Calculated properties

* rhombohedral chromic sulfide: r2SCAN density 3.86 g/cm³, energy above competing phases -55 meV/atom, cohesive energy 4.21 eV/atom [measured: density = 3.77 g/cm³ (rhombohedral); Cr2S3 (phase not stated): cohesive energy = 4.05 eV per atom (heats of formation)]
* GdPdCd (P-62m): PBE density 9.25 g/cm³, energy above competing phases -7 meV/atom, cohesive energy 3.40 eV/atom, states at Fermi level 0.90 per eV per atom
* MoO2Br2 (molybdenum dioxydibromide) (Fmm2): r2SCAN+rVV10 density 4.27 g/cm³, energy above competing phases -32 meV/atom, cohesive energy 4.35 eV/atom
* CdI2-type hafnium(IV) sulfide: r2SCAN+rVV10 density 6.00 g/cm³, energy above competing phases -87 meV/atom, cohesive energy 6.09 eV/atom [measured: density = 6.03 g/cm³]
* Ni2VAl (Fm-3m): r2SCAN density 6.83 g/cm³, energy above competing phases 40 meV/atom, cohesive energy 4.79 eV/atom, states at Fermi level 0.76 per eV per atom
* LaIr4B4 (P42/nmc): PBE density 14.03 g/cm³, energy above competing phases 112 meV/atom, cohesive energy 6.97 eV/atom, states at Fermi level 0.41 per eV per atom
* KThI4 (C2/c): r2SCAN+rVV10 density 5.42 g/cm³, energy above competing phases -41 meV/atom, cohesive energy 3.70 eV/atom, states at Fermi level 0.13 per eV per atom
* Ni2CuIn4Ga (R-3m), no spin: r2SCAN density 8.28 g/cm³, cohesive energy 3.38 eV/atom, states at Fermi level 0.27 per eV per atom
* Tl2HgO2 (C2/m): r2SCAN+rVV10 density 9.96 g/cm³, cohesive energy 2.87 eV/atom
* Na3PO4 (sodium orthophosphate) (P-43m): r2SCAN density 2.53 g/cm³, energy above competing phases 78 meV/atom, cohesive energy 4.54 eV/atom [measured: Na3PO4 (P-421c): cohesive energy = 3550.7 kJ/mol (enthalpy of atomisation at 298.15 K)]
* TaMoS (P4/nmm): PBE density 9.21 g/cm³, energy above competing phases 295 meV/atom, cohesive energy 6.18 eV/atom, states at Fermi level 0.58 per eV per atom
* InTaSe2 (P-6m2): r2SCAN+rVV10 density 8.07 g/cm³, energy above competing phases -17 meV/atom, cohesive energy 4.84 eV/atom, states at Fermi level 0.36 per eV per atom
* BaPtSi (P213): r2SCAN+rVV10 density 8.15 g/cm³, energy above competing phases -177 meV/atom, cohesive energy 5.45 eV/atom, states at Fermi level 0.20 per eV per atom
* Fe2VO4 (vanadium ferrite) (P2/m): r2SCAN density 5.28 g/cm³, energy above competing phases 161 meV/atom, cohesive energy 5.44 eV/atom, states at Fermi level 0.34 per eV per atom
* Ho4OsZn3 (P4/mmm): r2SCAN density 10.21 g/cm³, energy above competing phases 26 meV/atom, states at Fermi level 0.65 per eV per atom
* NaYF4 (P1): r2SCAN density 4.33 g/cm³, energy above competing phases -37 meV/atom, cohesive energy 5.46 eV/atom [measured: NaYF4 (β, fluorite structure, Fm-3m): density = 3.87 g/cm³ (298 K)]
* KClO4 (I41/a): PBE density 2.35 g/cm³, energy above competing phases 48 meV/atom, cohesive energy 3.08 eV/atom [measured: KClO4 (phase not stated): density = 2.5298 g/cm³ (orthorhombic)]
* La2O2Cl (I4/mmm): r2SCAN+rVV10 density 5.14 g/cm³, energy above competing phases 40 meV/atom, cohesive energy 6.46 eV/atom
* CsAuTe (Pmma): r2SCAN+rVV10 density 6.51 g/cm³, energy above competing phases -57 meV/atom, cohesive energy 3.16 eV/atom
* Sr4FeSnO8 (P4/mmm): r2SCAN density 5.53 g/cm³, energy above competing phases 19 meV/atom, cohesive energy 5.27 eV/atom, states at Fermi level 0.05 per eV per atom
* NpIr2Ge2 (P4/nmm): r2SCAN density 14.08 g/cm³, energy above competing phases -65 meV/atom, cohesive energy 6.01 eV/atom, states at Fermi level 0.52 per eV per atom
* K2GdUO6 (Fm-3m): r2SCAN+U density 5.88 g/cm³, energy above competing phases 96 meV/atom, states at Fermi level 0.43 per eV per atom
* Lu2HgTe4 (Fd-3m): r2SCAN+rVV10 density 7.46 g/cm³, energy above competing phases 19 meV/atom, cohesive energy 3.98 eV/atom, states at Fermi level 0.03 per eV per atom
* Eu2PO3N (Cmc21): r2SCAN+rVV10 density 6.47 g/cm³, energy above competing phases 121 meV/atom, cohesive energy 5.63 eV/atom
* CsCl-type nickel beryllide: PBE density 6.31 g/cm³, energy above competing phases -148 meV/atom, cohesive energy 4.71 eV/atom, states at Fermi level 0.54 per eV per atom [measured: density = 6.252 g/cm³ (X-ray density)]
* ZnSc2S4 (Fd-3m): r2SCAN+D3 density 3.31 g/cm³, energy above competing phases 1 meV/atom
* SmO(OH) (P63mc): vdW-DF-cx density 6.73 g/cm³, energy above competing phases 148 meV/atom
* LiEuOTe (P4/nmm): r2SCAN density 6.02 g/cm³, energy above competing phases 38 meV/atom, cohesive energy 4.31 eV/atom, states at Fermi level 0.89 per eV per atom
* Cs2Sb4O7 (C2): r2SCAN density 4.33 g/cm³, cohesive energy 3.87 eV/atom
* AgYS2 (I41md): PBE density 4.86 g/cm³, energy above competing phases 29 meV/atom, cohesive energy 4.54 eV/atom
* Lu2ZrSbO4 (P4/mmm): r2SCAN density 8.44 g/cm³, energy above competing phases 60 meV/atom, cohesive energy 6.71 eV/atom, states at Fermi level 0.07 per eV per atom
* Ba2Eu(BO3)2 (Cm): r2SCAN density 5.52 g/cm³, energy above competing phases 73 meV/atom, cohesive energy 6.20 eV/atom